Simulation summary

crystal & symmetry & theory & remark & density [g/cm³] & mean distance to the nearest neighbour [Å] & lattice constant a [Å] & lattice constant c [Å] & mean distance from the V site to its 10 nearest neighbours [Å] \\
\hline
CaIn$_{4}$V$_{2}$ & I4/mmm, tetragonal & r²SCAN & not the ground state & 6.583 & 2.930 & 7.280 & 5.723 & 2.963 \\